Simulation summary

HISS gives Pt3Te8(0001) [No. 148] (3.6 Å thick film) (remark: doubtful: it includes the strain energy of another functional's geometry) a surface energy of 0.23 J/m². PBEsol predicts that a 2D sheet of PtSn2Hf2Se10 has an EA of 4.81 eV. r2SCAN predicts that GaY5Ge3 [No. 8] has an enthalpy of formation of -0.88 eV atom⁻¹. r2SCAN predicts that a 2D sheet of WNb2S4Se2 (remark: doubtful) has a WF of 6.11 eV. EAM (force field) predicts that CuCoTi2 [No. 225] has a speed of sound (longitudinal, polycrystalline) of 5.149 km/s, a polycrystalline shear wave velocity of 2.298 km/s and an elastic-constant Debye temperature TD of 317.1 K. r2SCAN predicts that the (001) surface of SrPb2F6 [Immm] (6.2 Å film) has an ionisation energy of 6.42 eV. SevenNet-0 (machine-learned potential) predicts that the neutral yttrium vacancy (VY) in Al2GaPt4Y [No. 166] (supercell size: 32 atoms, reference: pure elements) has a formation energy E_f of 4.04 eV. PET-MAD-S 1.6+D3(BJ) (machine-learned potential) gives SnW2S4Se2 [No. 8] (remark: without LO-TO splitting) a highest-frequency Γ mode without LO–TO splitting of 412 1/cm. PET-OMat-S (machine-learned potential) gives a neutral silicon-on-germanium antisite (SiGe) (site 2 of 2) in Sn5Ge2Si5 [No. 156] (supercell size: 36 atoms, reference: pure elements) a formation energy E_f of 0.14 eV. r2SCAN predicts that K5RbP2(11-20) [No. 156] (14.1 Å thick film) has an EA of 1.92 eV. PBEsol+DMFT gives Mo2Ta2C3(001) [No. 12] (5.2 Å thick film) a calculated energy gap of 0.00 eV. HSE06 predicts that a (001) thin film of Ga2Sc3N5 (t_film ≈ 8 Å, surface ∥ parent {110}_cubic, outermost N → Sb) (remark: doubtful: this k-mesh is coarse for a metal) has a WF of 4.70 eV. r2SCAN gives Hf substituting for Ti (site 1 of 2) in Ti4SnC2Se [P-6m2] (1 in 16) an average DOS within approximately ±0.4 eV of the Fermi level of 0.416 states/eV per atom. r2SCAN predicts that a neutral Li interstitial in KAuO2 [Cmcm] (48-atom cell) has a net spin magnetisation per cell of 1 Bohr magnetons and a maximum local spin moment of 0.110 Bohr magnetons. HSE06 gives the neutral oxygen vacancy (VO) (4-fold site) in Mg2BaAs2O8 [No. 148] (supercell size: 52 atoms, reference: pure elements) (remark: doubtful: it includes the strain energy of another functional's geometry) a formation energy E_f of 2.29 eV. SOGGA gives Mg4Ra4Sb3PH4 [No. 156] a reciprocal of the direction-averaged inverse hole effective mass of 0.551 m_0 and a mixing enthalpy with respect to P3m1 RaMgPH and P3m1 RaMgSbH of 5.739 meV/atom. optB88-vdW gives TaTiZrGe2 [No. 65] a volume per atom of 17.6 Å³ per atom. r2SCAN+rVV10 gives a neutral As vacancy (site 2 of 2) in YScAs2O8 [I-4m2] (36-atom cell) a net spin magnetisation per cell of 1 Bohr magnetons and a maximum local spin moment of 0.230 Bohr magnetons. HISS predicts that Pd6Pt2Nb [No. 12] has an average DOS within approximately ±0.2 eV of the Fermi level of 0.483 states/eV per atom. HSE06 predicts that Fe3Al [I4/mmm] has a maximum local spin moment of 2.901 Bohr magnetons. As measured, Fe3Al (ordered bcc, Fm-3m) has an ordered moment of 2.14 μB (for Fe, Fe site with eight Fe neighbours). rVV10 predicts that a 2D sheet of Zr2Hf3S9Te [No. 8] (2-layer) has a cleavage energy of 0.35 J/m². PBEsol gives zinc-site chromium (CrZn) in wurtzite zinc monosulfide (site fraction 1/18) a substitution energy of 1.78 eV. MS-PBEl gives calcium-site strontium (SrCa) in Au2CaBa [No. 123] (site fraction 1/8) (remark: doubtful: it includes the strain energy of another functional's geometry) a substitution energy of 0.18 eV. r2SCAN gives Cs2GeF2Cl4 [No. 139] (remark: doubtful) a reciprocal of the direction-averaged inverse hole effective mass of 1.637 m_0.